Computed values

LDA (VWN) predicts that Mg$_{3}$HfZrTiN$_{6}$ (C2) (remark: doubtful: it includes the strain energy of another functional's geometry) has a mixing energy relative to Mg$_{3}$HfTi$_{2}$N$_{6}$ and Mg$_{3}$HfZr$_{2}$N$_{6}$ in the C2/m structure of 11.27 meV/atom.